Simulation summary

When Cs2VSeS2 in C2/m is calculated with r2SCAN+rVV10 shifted to the HSE06 gap, the calculated onset above band gap is 0.15 eV, the onset of direct absorption at 10 per μm is 3.32 eV, the direct absorption at 589 nm is 0.00 per μm and the efficiency of an ideal solar cell 0.5 μm thick by direct absorption is 11.5 %.

When RbBiCuBr6 in P1 is calculated with r2SCAN+rVV10 shifted to the HSE06 gap, the calculated onset above band gap is 0.04 eV, the onset of direct absorption at 10 per μm is 4.43 eV, the direct absorption at 589 nm is 1.1 per μm and the efficiency of an ideal solar cell 0.5 μm thick by direct absorption is 23.6 %.

We ran r2SCAN+rVV10 shifted to the HSE06 gap on CuBrCl4 in C2/c and found that its calculated onset above band gap is 0.07 eV and its onset of direct absorption at 10 per μm is 1.42 eV.

When La11Mn3C18 in R-3 is calculated with r2SCAN shifted to the HSE06 gap, the calculated onset above band gap is 0.13 eV, the onset of direct absorption at 10 per μm is 1.28 eV, the direct absorption at 589 nm is 52 per μm and the efficiency of an ideal solar cell 0.5 μm thick by direct absorption is 23.0 %.

We ran r2SCAN+rVV10 shifted to the HSE06 gap on Sr2LaPaAs4 in P2/m and found that its calculated onset above band gap is 0.23 eV, its onset of direct absorption at 10 per μm is 1.42 eV, its direct absorption at 589 nm is 38 per μm and its efficiency of an ideal solar cell 0.5 μm thick by direct absorption is 18.4 %.

We ran r2SCAN+rVV10 shifted to the HSE06 gap on CsAg2NbCl8 in P-1 and found that its calculated onset above band gap is 0.01 eV, its onset of direct absorption at 10 per μm is 2.05 eV, its direct absorption at 589 nm is 13 per μm and its efficiency of an ideal solar cell 0.5 μm thick by direct absorption is 31.2 %.

When C6H12MnN8O2 in C2/c is calculated with r2SCAN+rVV10 shifted to the HSE06 gap, the calculated onset above band gap is 0.42 eV, the onset of direct absorption at 10 per μm is 4.57 eV, the direct absorption at 589 nm is 0.00 per μm and the efficiency of an ideal solar cell 0.5 μm thick by direct absorption is 2.8 %.

We ran r2SCAN shifted to the HSE06 gap + SOC on Bi2SnS4 in R-3m and found that its calculated onset above band gap is 0.22 eV, its onset of direct absorption at 10 per μm is 1.30 eV, its direct absorption at 589 nm is 42 per μm and its efficiency of an ideal solar cell 0.5 μm thick by direct absorption is 14.2 %.

We ran r2SCAN+rVV10 shifted to the HSE06 gap on RbTiSe3 in P-1 and found that its calculated onset above band gap is 0.35 eV, its onset of direct absorption at 10 per μm is 2.03 eV and its efficiency of an ideal solar cell 0.5 μm thick by direct absorption is 23.0 %.

When CsRb3Cd2Pb2 in Pm is calculated with r2SCAN shifted to the HSE06 gap, the calculated onset above band gap is 0.35 eV, the onset of direct absorption at 10 per μm is 1.43 eV, the direct absorption at 589 nm is 71 per μm and the efficiency of an ideal solar cell 0.5 μm thick by direct absorption is 8.2 %.

We ran r2SCAN shifted to the HSE06 gap on InV9S12 in R-3 and found that its calculated onset above band gap is 0.04 eV, its onset of direct absorption at 10 per μm is 1.17 eV, its direct absorption at 589 nm is 27 per μm and its efficiency of an ideal solar cell 0.5 μm thick by direct absorption is 30.2 %.

When Ba3Sb2P in P-62m is calculated with r2SCAN+rVV10 shifted to the HSE06 gap, the calculated onset above band gap is 0.74 eV, the onset of direct absorption at 10 per μm is 1.71 eV and the efficiency of an ideal solar cell 0.5 μm thick by direct absorption is 13.7 %.